Simulation summary

Formula & Space group & Case & Functional & Wavenumber of the lowest-lying optical phonon at the Brillouin zone centre (negative if imaginary) [cm⁻¹] \\
\hline
trigonal HgZn$_{5}$S$_{3}$Se$_{3}$ & P3m1 & - & Stillinger-Weber (force field) & 36.63 \\
orthorhombic ScNbO$_{4}$ & Cmmm & [100] axis strained uniaxially by +0.75% & MACE-MPA-0 (machine-learned potential) & -136.2 \\